- Pt5Co2Fe (Amm2, no. 38): r²SCAN electronic density of states near the Fermi level (within about 0.4 eV) 0.710 states/eV per atom, near-E_F spin polarization -42.70 %, largest on-site spin moment 3.467 μB, energy per atom referenced to the Cmmm atomic arrangement -10.80 meV atom⁻¹
- TaSe5 (Cmcm), at 4.5 GPa: r²SCAN+D3(BJ) electronic density of states near the Fermi level (within about 0.4 eV) 0.315 states/eV per atom
- Al3Ga4As7 (R3, no. 146): SOGGA average volume per atom 22.6 Å3/atom
- AuAlMn2 (P4/mmm, no. 123): PBEsol magnetic moment per atom 1.46 Bohr magnetons per atom
- Al2AgCu4 (R3m): r²SCAN calculated electronic band gap 0.00 eV
- CsGeTaS5 (P-1), +1.2% biaxial strain in the (001) plane: PBEsol calculated lowest direct bandgap 0.915 eV
- Ni4ZnO8 (R-3m): CHGNet 0.3.0 (machine-learned potential) frequency of the lowest Γ-point optical mode (negative values denote imaginary frequencies) 100.9 cm⁻¹
- RhSrBaH5 (Imm2, no. 44), +2.4% axial strain along [100] at fixed cross-section: HSE06 (remark: doubtful: the k-points may have missed a band edge, or a crossing of bands) calculated electronic band gap 0.99 eV